Q: What does HSE06 hybrid DFT give for the V_Ca× defect in double perovskite CaF6He2Zr (periodic cell with 40 atoms) (remark: doubtful: the cell's symmetry or starting geometry may have kept it from a lower structure)?
A: The calculated widest DOS gap near the Fermi level EF is 8.147 eV, the calculated HOMO-LUMO gap is 0.000 eV and the max. atomic spin moment ms is 0.335 μB.

Q: What does HSE06 hybrid DFT give for Te substituting for Sb in Al5AsSb4 (I-4) (1 in 16) (remark: doubtful: the k-mesh, or the interpolation on it, may be too coarse)?
A: The calculated widest DOS gap near the Fermi level EF is 1.694 eV.

Q: What does optPBE-vdW give for the V_Cd× defect (next to 1 Se and 3 Te) in Cd3MgSeTe3 (P3m1) (periodic cell with 32 atoms)?
A: The calculated widest DOS gap near the Fermi level EF is 0.707 eV and the calculated HOMO-LUMO gap is 0.000 eV.

Task: estimate the DSH result for Pb substituting for Sb (7-fold site) in Ba5Sb4 (P21/c) (1 in 16).
Answer: calculated widest DOS gap near the Fermi level EF 0.760 eV, calculated HOMO-LUMO gap 0.760 eV and net spin magnetisation per cell 1 μB

Task: estimate the HSE06 hybrid DFT result for the Au_Hg defect in GeHgI6K2 (R3) (substituted fraction x = 1/4) (remark: doubtful: the run may have ended in a false, metastable or unconverged electronic or spin state).
Answer: calculated widest DOS gap near the Fermi level EF 2.294 eV

Task: estimate the HSE06+D3(BJ) result for the H_i× defect in Br2HY (R3m) (periodic cell with 28 atoms) (remark: doubtful: a hybrid seldom loses a moment, so this one has probably kept a false state from its start).
Answer: calculated widest DOS gap near the Fermi level EF 4.676 eV, calculated HOMO-LUMO gap 0.000 eV, net spin magnetisation per cell 0.000 μB and max. atomic spin moment ms 0.000 μB

Task: estimate the HSE06 hybrid DFT result for the Sn_Sb defect (site 2 of 4) in Al3In2PSb4 (Imm2) (substituted fraction x = 1/20).
Answer: calculated widest DOS gap near the Fermi level EF 0.608 eV and calculated HOMO-LUMO gap 0.000 eV

Task: estimate the rVV10 result for the Se_Br defect in BrIS2Sc2 (Pmm2) (substituted fraction x = 1/4).
Answer: calculated widest DOS gap near the Fermi level EF 1.290 eV and calculated HOMO-LUMO gap 0.000 eV